[PBE] ClCo9 [P4/nmm, #129]: energy of formation = -0.02 eV per atom
[r2SCAN+rVV10] SrLaZnInSe5 [Cmc21]: energy of formation = -1.54 eV per atom
[r2SCAN] Hf2BN [Fd-3m]: energy of formation = -1.31 eV per atom
[r2SCAN] arsenic (As) [R-3m, #166]: energy of formation = 0.00 eV per atom [observed: As (yellow): formation enthalpy 14.6 kJ/mol (relative to grey arsenic)]
[PBE] Ag2AlLi [Fm-3m, #225]: energy of formation = -0.26 eV per atom
[r2SCAN+U] F15Fe4Mn [C2, #5]: energy of formation = -2.65 eV per atom
[PBE] CsSe3Ta [P6_3mc, #186]: energy of formation = -1.00 eV per atom
[r2SCAN+U] trimanganese bis(orthophosphate) (Mn3(PO4)2) [R-3m, #166]: energy of formation = -2.34 eV per atom [observed: Mn3(PO4)2 (phase not stated): formation enthalpy -736 kcal/mol (298 K)]
[r2SCAN+rVV10] Zn(OCN)2 [C2/m]: energy of formation = -0.62 eV per atom
[PBE] potassium aurate(III) (KAuO2) [Cmcm, #63]: energy of formation = -0.82 eV per atom
[r2SCAN] CaGa2Mn2 [C2/m, #12]: energy of formation = -0.32 eV per atom
[r2SCAN+rVV10] potassium metazirconate (K2ZrO3) [C2/m, #12]: energy of formation = -2.74 eV per atom